{"formula": "W substituting for Al at the coincidence interface of NiAl(110) with N-terminated wurtzite AlN(000-1)", "case": "one solute atom per 0.93 nm², matched at 8:11 surface cells, rotated by 12.4°, AlN strained by 3.7% and -2.7%", "xc": "GGA-PBEsol", "remark": "not checked against measurements; an idealized interface, with no sites tried inside the AlN", "lowest segregation energy, referenced to a substitutional site in bulk NiAl (negative values favour segregation) [eV]": -0.43}
{"formula": "Mg_Al at the Σ3 (111)[1-10] STGB in CsCl-type NiAl", "case": "solute concentration at the boundary of 1 atom/0.57 nm²", "xc": "RPBE", "remark": "not checked against measurements", "lowest segregation energy, referenced to a substitutional site in bulk NiAl (negative values favour segregation) [eV]": -0.31}